First-principles data

## rutile GeO2 (P42/mnm), Si on Ge's site next to a vacancy of O, in its lowest form at each charge
HSE06 results
remark: not checked against measurements
transition level above valence band (+2/0): 2.71 eV
pressure coefficient of the transition level's height above the valence band (+2/0): -2 meV/GPa
pressure coefficient of the transition level's depth below the conduction band (+2/0): 54 meV/GPa

## bare Ir(111), gain peak (mostly the antisymmetric C-H stretch of CH3 bonded to Ga) in the infrared difference spectrum (after less before, reacting groups only, field normal to the surface, 20 cm-1 line width) of the step GaMe3 → GaMe2* + Me*, 1.0 nm² cell
r2SCAN+rVV10 results
remark: not checked against measurements; the product may have lower forms
infrared intensity gained (per cell, as that of one line of the same height): 4.3 km/mol

## perovskite-phase BaZrO3 with Ga occupying 1 of the Zr sites and F occupying 1 of the O sites in 8 formula units, minimum-energy configuration among those sampled, fully optimized, P4 symmetry, a ≤ b ≤ c in pseudocubic notation
PBEsol on r2SCAN+rVV10 geometries results
remark: not checked against measurements
mean Born effective charge of F along a: -1.39 e
mean Born effective charge of F along b: -1.39 e
mean Born effective charge of F along c: -2.33 e

## diamond cubic silicon (Fd-3m), substitutional gold impurity paired with the sodium interstitial (Au_Si–Na_i), charge +1, spin 1/2, about Cs symmetry, nucleus: Si with 4 Si at 2.35 to 2.36 Å, 3.77 Å from the atom with the most spin, mean of 2 alike
DD-PBE0 on HSE06 geometries results
remark: the ground state is unsure
net spin on the atom (in its Voronoi cell): 0.031 electrons

## alpha-alumina (R-3c), hafnium atom occupying an aluminum lattice site paired with a vacant aluminum site (Hf_Al–Va_Al), charge +2, spin 2, about C1 symmetry, nucleus: O with 3 Al at 1.89 to 1.96 Å, 3.22 Å from the atom with the most spin
PBEsol on HSE06 geometries results
remark: the ground state is unsure
isotropic ¹⁷O hyperfine coupling a: -7.22 MHz
axial ¹⁷O hyperfine coupling b (A∥ = a + 2b): -24.0 MHz
quadrupole coupling eQVzz/h of ¹⁷O: -9.49 MHz
net spin on the atom (in its Voronoi cell): 0.639 electrons

## non-crystalline InGaZnO4 formed by cooling at 3 kelvin per picosecond, O atom (neighbours Ga at 1.82 Å (which has 4 O), Ga at 1.83 Å (4 O), Zn at 2.00 Å (4 O)), sample 7, generated by quenching, no defect introduced, smeared by 1 eV, energy axis anchored to the peak position measured for ZnO
LAK with a full core hole on r2SCAN geometries results
remark: such values missed their lab check; a learned potential made the glass
onset of the O K-edge absorption (where the cross-section reaches 0.25 Mb): 532.48 eV
centroid of the O K-edge absorption (over 528 to 548 eV): 538.88 eV
peak energy of the O K-edge absorption (1st of 2 peaks): 535.5 eV
peak energy of the O K-edge absorption (2nd of 2 peaks): 537.8 eV

## diffusion of the Si self-interstitial along the coincidence interface of Si-terminated CoSi2(111) with Ru(0001), matched at 7:13 surface cells, rotated by 5.2°, Ru strained by 2% and 2%
RPBE results
remark: the same calculation in r2SCAN missed its lab check; an idealized interface; metastable, as the host can rebuild around the defect; the defect's lowest form includes an antisite, and might come apart
segregation energy from the same defect in bulk CoSi2 (negative if bound): -1.27 eV

## V_N–H pair near the Si3N4/Al0.25Ga0.75N heterointerface on the polar faces, 1.2 Å into amorphous Si3N4 from interface 1 (metal-polar Al0.25Ga0.75N(0001)/Si3N4)
HSE06 results
remark: one site in one model; the passivant doesn't stay bonded at the defect; its depth differs with its charge
net spin moment (charge state +2): 0.00 μB
length of the H atom's shortest bond, to N (charge state +2): 1.030 Å
intrinsic atomic orbital (IAO) charge of the H atom (charge state +2): 0.30 e

## O vacancy with added N near the amorphous HfO2/amorphous InGa3Zn2O8 interface, 0.1 Å into the a-HfO2 from interface 2
r2SCAN results
remark: one site in one model; shallow levels aren't counted; the passivant doesn't stay bonded at the defect; the defect moves or rebonds away from this site; includes a wider rearrangement of the stack; a more oxidized form may be more stable; its depth differs with its charge
stable charge with the Fermi level at the VBM of amorphous InGa3Zn2O8: 5 e

## a single Ag adatom on graphene under 3% of biaxial tension
r2SCAN+rVV10 results
remark: this method missed its lab check on barriers
hopping diffusion barrier in the easiest direction: 0.007 eV

## a rearranged form of bare C54-TiSi2(001), after adsorbing 7.7 I per nm², 1.57 nm² cell
RPBE//r2SCAN+rVV10 results
remark: a rebuilt layer, which a real surface needn't reach
work function: 4.83 eV
change in work function from the unmodified surface: 0.53 eV

## TiN(111) capped by a complete NH layer occupying the next N layer's sites, reaction N-H* + SiH2(NEt2)2 → N-SiH2(NEt2)* + HNEt2 (first ligand exchange), A = 0.93 nm² per surface cell
rev-vdW-DF2//r2SCAN+rVV10 results
remark: r2SCAN+rVV10 missed its lab check on barriers; a higher saddle may lie on the way; the path ends above the lowest product, and the step's own rise may be far lower
overall barrier (largest rise from any state to a later one, desorption included): 1.19 eV

## RuSi (Pm-3m), free-standing 3.06 nm thick (100) film, 21 atomic layers, both faces Si-terminated, 300 K, current along [010]
PBEsol on rescaled r2SCAN geometries results
remark: not checked against measurements
ballistic conductance per width: 19.3 G₀/nm
ballistic conductance per cross-sectional area: 0.488 ×10¹⁵ S/m²
ratio to the bulk's ballistic conductance per area: 1.07
ratio to the bulk's conductivity (at the same constant relaxation time): 0.664

## α-cristobalite SiO2(101) with a single-silanol density of 4.9 nm⁻², band of the B-O stretch of O bonded to B and Si (mixed with the symmetric B-O stretch of OH bonded to B; one mode per cell) at the reacting site before the step B-O-H* + Hf(NMe2)4 → B-O-Hf(NMe2)3* + HNMe2 (earlier: BCl3 binds at O-H and loses Cl as HCl, then H2O replaces the grafted group's Cl with OH, releasing HCl (twice)), in-plane cell area of 1.6 nm²
r2SCAN+rVV10 results
mean length of the stretching bonds: 1.356 Å
Cartesian force constant between the bond's two atoms (along the bond): 29.8 eV/Å²
share of the named motion in the band: 67 %

## rhombohedral LaAlO3 (R-3c), Hf on Al's site next to N on O's site, charge +2, atom: O with 1 N at 1.55 Å, 1 Al at 1.87 Å and 4 La at 2.47 to 3.22 Å, 1.5 Å from the defect
r2SCAN ΔSCF results
remark: such values missed their lab check
core-level O 1s binding-energy shift (relative to the perfect crystal): 2.44 eV
initial-state part of the O 1s shift (relative to the perfect crystal): 2.70 eV
final-state (screening) part of the O 1s shift (relative to the perfect crystal): -0.26 eV

## breaking of the Si-O bond in a cluster model of SiO2, Si(OSiH3)(OH)2-OSiH3, on reaction with H3PO4 in the aqueous phase, 4 extra explicit H2O, [etchant] = 1 M, associative pathway
PBE0-D3(BJ)/SMD//B3LYP-D4 results
remark: this method missed its lab check
Gibbs energy barrier at 25 °C (largest rise from the reactants or any minimum reached first): 67.8 kJ/mol
log10 of the Eyring rate per bond in s⁻¹ (25 °C, 1 mol/L of etchant): 0.9

## zinc-blende cadmium telluride (F-43m), arsenic atom occupying a tellurium lattice site (As_Te), at the chemical-potential limit giving the lowest formation energy, Δμ(As) = -0.1 eV, Δμ(Te) = -0.84 eV (elemental references)
r2SCAN+rVV10 with HSE06 band edges results
remark: not checked against measurements
formation energy with Fermi level at valence band top (charge +1): 1.27 eV
formation energy with Fermi level at valence band top (charge -1): 1.30 eV
formation energy with Fermi level in mid gap: 0.52 eV

## NbSi2 (niobium disilicide) (P6_222), freestanding [2-1-10]-oriented nanowire, 1.18 nm in diameter,, 36-atom Nb12Si24 repeat unit
r2SCAN results
share of the bulk's bonds lost in the ideal cut (bonds of up to 3.14 Å): 21 %
share of undercoordinated atoms in the ideal cut: 69 %

## GaAs (F-43m), P on As's site at the perfect screw dislocation, Burgers vector 1/2⟨110⟩, line along ⟨110⟩, core structure: glide set, reconstructed with a double period, one defect per 16.0 Å of line
HSE06 on r2SCAN geometries results
remark: the same calculation in r2SCAN missed its lab check in Si
binding energy to the dislocation (positive if they attract, Fermi level 0.17 eV above the valence band): 0.05 eV
binding energy to the dislocation (positive if they attract, Fermi level 1.16 eV above the valence band): 0.11 eV

## rutile SnO2 (P42/mnm), Ga on Sn's site, net spin 1 μB at charge 0 and 0 μB at charge -1
HISS + one-dimensional multiphonon theory with HSE06 coupling results
remark: near or past the s-wave limit, so it only shows fast capture; such values missed their lab check badly, and real capture can be far faster
direct multiphonon capture cross-section at 300 K (hole capture at charge -1): 2.5e-12 cm²

## Rh(acac)(CO)2(ads) → Rh(CO)2(ads) + acac(ads) on Rh(111) at a precoverage of 11.4 Al nm⁻², 1.57 nm² cell, acac: acetylacetonate
RPBE//rev-vdW-DF2 results
remark: the layer has a lower arrangement that the search missed; the barrier may be far too high, as the path may not begin at the reactant's lowest pose; the surface itself rearranges; the layer rearranges into a higher form than its reference, and a lower one may exist; the search may have missed a lower arrangement of the layer
energy of the transition state relative to the gas-phase reactant: -1.81 eV

## a-HfO2 (6.7 F/nm²), F atom (bonded to Hf of the surface) of reacted F2 (split into 2 × F (on Hf)), surface coverage 0.84 nm⁻²
r2SCAN ΔSCF on r2SCAN+rVV10 geometries results
remark: its lab check passed, but had no case like this; one small patch, and a learned potential made the glass; the surface is metastable, as it has a lower form; other products may be lower
core-level F 1s binding energy (from the vacuum level of the adsorbate-free surface, calibrated to one measured line): 689.14 eV

## HfN (hafnium nitride) (Fm-3m), nitrogen vacancy at a coherent twin boundary lying on a (111) cation plane
PBEsol on r2SCAN geometries results
remark: not checked against measurements; the reference site may not be converged
segregation energy (on the site nearest the fault plane, negative if bound): -0.080 eV

## amorphous In-Ga-Zn oxide (In:Ga:Zn = 5:1:3), In atom (bonded to 5 O; to 6 O without the defect; 2.46 Å from the defect) at an O vacancy (charge +2; the missing O was bonded to 2 In and 2 Zn; nearest metals In at 2.3 Å, In at 2.5 Å, Zn at 2.5 Å, Zn at 2.7 Å and Zn at 2.8 Å)
HSE06 on r2SCAN geometries results
remark: such values missed their lab check, which had only other elements; a learned potential made the glass; includes a lasting rearrangement of the glass
quadrupole coupling C_Q of ¹¹⁵In: -277 MHz